Within r2SCAN with semicore states, an In atom (bonded to 6 O at 2.14 to 2.29 Å) in low-density amorphous InGaZnO4 (5.24 g/cm³) (pristine structure from quench run 6) (remark: such values missed their lab check, which had only other elements; a learned potential made the glass) is found to have a quadrupole coupling constant C_Q of ¹¹⁵In of 103 MHz.